First-principles data

Formula & System & Functional & Remark & Rh 3d5/2 binding energy (referenced to the Fermi level, calibrated to one measured line) [eV] & Binding energy offset of the rhodium 3d5/2 photoemission peak from the substrate's own peak [eV] \\
\hline
bare Rh(111) slab & surface Rh atom (bonded to 9 Rh, and to O of the adsorbate; 0.1 Å above the adsorbate-free surface's top heavy atom) beside intact adsorbed WOCl4, adsorbate coverage of 1.01 per nm² & RPBE ΔSCF on r²SCAN+rVV10 geometries & its lab check passed, but had no case like this; partly dissociated, with a bond stretched by over 18%; at best metastable, as a reacted form is lower & 307.05 & -0.17 \\